Simulation summary

tetragonal ZrSe2 in I4/m by r²SCAN+rVV10 (remark: elastically unstable) -> density 4.57 g/cm³; vs experiment: ZrSe2 (hexagonal, P-3m1): density 5.48 g/cm³
trigonal CsNaSeF6 in P312 by r²SCAN -> mean Bader basin volume (Cs) 37.9 Å³, mean Bader basin volume (Na) 8.4 Å³, mean Bader basin volume (Se) 9.7 Å³, mean Bader basin volume (F) 17.6 Å³
monoclinic PbZrBr6 in C2/m by r²SCAN+rVV10 -> nearest neighbours (Zr–Br) 2.61 Å, nearest neighbours (Pb–Br) 3.00 Å
Zr6C5O in C2/m by r²SCAN -> interband ε2 (0.5 eV) 22, interband ε2 (0.75 eV) 11, interband ε2 (1 eV) 7.2, interband ε2 (1.25 eV) 6.9, interband ε2 (1.5 eV) 7.8, interband ε2 (2 eV) 6.8
trigonal Sr2Zn2O2TeS in P3m1 by r²SCAN -> nearest neighbours (Zn–O) 1.89 Å, nearest neighbours (Sr–O) 2.43 Å, nearest neighbours (Zn–S) 2.47 Å, nearest neighbours (Zn–Te) 2.62 Å
orthorhombic Ba3PdAu3 in Imm2 by r²SCAN -> mean Bader basin volume (Ba) 28.9 Å³, mean Bader basin volume (Pd) 26.8 Å³, mean Bader basin volume (Au) 34.4 Å³
monoclinic MnP5O15 in P2_1/m by r²SCAN+U+rVV10 -> energy above hull 107 meV/atom, density 2.67 g/cm³
tetragonal Li2Zr2CoIrSn2 in P-4m2 by r²SCAN -> electron mass (in the ab plane) 3.3 m_e, electron mass (along c) 1.3 m_e
orthorhombic LiNi3Ge in Cmcm by r²SCAN -> electrons per atom (filled shells, Ni 3d) 8.9, band centre from the Fermi level (filled shells, Ni 3d) -1.95 eV, electrons per atom (filled shells, Ge 4s) 1.5, band centre from the Fermi level (filled shells, Ge 4s) -9.81 eV, electrons per atom (filled shells, Ge 4p) 3.3, band centre from the Fermi level (filled shells, Ge 4p) -4.31 eV
orthorhombic Mg3Ga8 in Immm by r²SCAN -> states at the Fermi level 0.30 per eV per atom
ScPd2Zn3 in P6/mmm by r²SCAN -> volume 16 Å³/atom
hexagonal Hf4SiC2As in P-6m2 by r²SCAN -> mean Bader basin volume (Hf) 12.7 Å³, mean Bader basin volume (Si) 23.2 Å³, mean Bader basin volume (C) 14.4 Å³, mean Bader basin volume (As) 22.2 Å³
tetragonal LaGa2Ge in P4/mmm by r²SCAN -> states at the Fermi level per eV per atom of its element (La 5d) 0.41, states at the Fermi level per eV per atom of its element (La 4f) 0.13, states at the Fermi level per eV per atom of its element (Ga 4s) 0.086, states at the Fermi level per eV per atom of its element (Ga 4p) 0.33, states at the Fermi level per eV per atom of its element (Ge 4s) 0.054, states at the Fermi level per eV per atom of its element (Ge 4p) 0.34
YNi5B2 in Immm by r²SCAN -> nearest neighbours (Ni–B) 1.99 Å, nearest neighbours (Y–B) 2.79 Å
monoclinic Zr3BiTe in P2_1/m by r²SCAN+rVV10 -> wavelength (dip in reflectance) 410 nm, reflectance (dip in reflectance) 40 %
monoclinic Sr3CaCu2O6 in Cm by r²SCAN -> distance to the next valence band of its spin 0.12 eV